Calculations on one adsorbed Mo atom on an W(211) substrate with RPBE (remark: the same calculation in r2SCAN+rVV10 missed its lab check on metal adatoms) yield an adsorption energy from the free atom (negative if bound) of -5.333 eV.

With RPBE, we obtain for a single Ru adatom on Mo(110) with Mn in a quarter of its top layer (remark: the same calculation in r2SCAN+rVV10 missed its lab check on metal adatoms; the added element's arrangement is assumed) an adsorption energy from the free atom (negative if bound) of -5.641 eV.